| crystal | space group | functional | remark | mixing energy relative to Pb2O3 and Sn2O3 in the R-3 structure [meV per atom] |
|---|---|---|---|---|
| rhombohedral PbSn3O6 | R3, No. 146 | r²SCAN | doubtful: the cell and its end members may not have kept one structure | 141.1 |